Formula, Space group, Functional, DOS-weighted average of E − E_VBM over occupied S 3p states [eV]
ordered Cs0.5Li0.5PuS2, #63, r2SCAN+rVV10, -3.08
C6H18SSi2, C2/c, r2SCAN+rVV10, -1.47